Simulation summary

## HfO₂/SiO₂ on (001) Si₀.₅Ge₀.₅ coherently strained to silicon, Si atom (bonded to 1 O at 1.70 Å, 1 Si at 2.42 Å and 1 Ge at 2.47 Å; 0.0 Å from the defect's centre; at the Si0.5Ge0.5/SiO2 interface at the channel's lower face) at a Si dangling bond (backed by one Ge, one O and one Si) (charge -1; at the Si0.5Ge0.5/SiO2 interface at the channel's lower face) in a stack
HSE06 ΔSCF results
remark: atoms' shifts narrowly missed their lab check; one small model of the interface; the alloy is an ordered stand-in; the frozen core made Si's shifts 12% too large in test molecules
Si 2p core-level shift (CLS) from the mean binding energy inside the Si₀.₅Ge₀.₅ in the absence of the defect: -0.50 eV

## clean (111) surface of copper, F atom (bonded to I, and to Cu of the surface; F-I 2.01 Å, F-surface Cu 2.27 Å; one of 2 alike) of intact adsorbed IF5, adsorbed at an areal density of 1.14/nm²
r2SCAN ΔSCF on r2SCAN+rVV10 geometries results
remark: not checked against measurements; partly dissociated, with a bond stretched by over 18%
ΔEB(F 1s) + Φ(adsorbate-free surface), relative to the average over 5 F bonded to I in gaseous IF₅: -4.50 eV
initial-state part of the F 1s shift (relative to F bonded to I in gaseous IF5, a mean over 5 such atoms, after adding the adsorbate-free surface's work function): -1.22 eV
final-state (screening) part of the F 1s shift (relative to F bonded to I in gaseous IF5, a mean over 5 such atoms, after adding the adsorbate-free surface's work function): -3.28 eV